Formula; Space group; Case; Method; Remark; Isotropic component of the aluminum-27 hyperfine interaction [MHz]; ²⁷Al anisotropic hyperfine constant b (A∥ = a + 2b) [MHz]
wurtzite aluminum nitride; -; B-H pair (B_Al–H_i), charge 0, spin 1/2, about Cs symmetry, nucleus: Al with 4 N at 1.88 to 1.92 Å and 1 B at 2.46 Å, 2.46 Å from the atom with the most spin, mean of 2 alike; DD-PBE0 on HSE06 geometries; "this charge is never the stable one; the isotropic part lacks core polarization"; -8.54; 4.85
alpha-Al2O3; R-3c; Hf on Al's site next to Mg on Al's site, charge +1, spin 1/2, about C1 symmetry, nucleus: Al with 6 O at 1.81 to 2.00 Å, 1.84 Å from the atom with the most spin; DD-PBE0 on HSE06 geometries; the isotropic part lacks core polarization; -30.3; 1.01